Computed values

HSE run on C6H6O4 (P21/m), (001) surface, ending in H over H, C and 2 H, from the bulk band edges finished: electron affinity = 1.94 eV
r²SCAN run on Sr(NO3)2 (Pa-3), N and O on each other's sites, charge: 0 finished: energy to exchange two nearby atoms = 7.24 eV
r²SCAN with HSE06 band edges run on La₃YO₆ (R-3), vanadium on the Y site, site 3a at 0 0 0 finished: unpaired electrons (charge +2) = 0.00, unpaired electrons (charge +1) = 1, unpaired electrons (charge 0) = 2, unpaired electrons (charge -1) = 3
r²SCAN run on BaAl₄S₇ (Pmn2₁), (110) face, S termination above Ba, from the bulk band edges finished: ionization potential = 6.32 eV
r²SCAN run on β-Cu2V2O7 (C2/c), neutral O vacancy, site 8f at 0.23 0.1 0.86, O-rich finished: formation energy = 2.29 eV
r²SCAN with HSE06 band edges run on Cu6Hg3As4S12 (R3), Ge on As's site, site 3a at 0 0 0.31, in the growth that favours it most finished: formation energy with Fermi level at valence band top (charge 0) = 1.05 eV, formation energy with Fermi level at valence band top (charge -1) = 1.09 eV
r²SCAN with HSE06 band edges run on wurtz-kesterite Ag₂ZnSiS₄, Li on the Zn site, in the growth that favours it most finished: formation energy with Fermi level in mid gap = -0.35 eV
r²SCAN run on Sc₄O₅ (I4/m), (110) face, a half layer of O termination above Sc and O finished: tensile surface stress averaged over directions = 1.2 N/m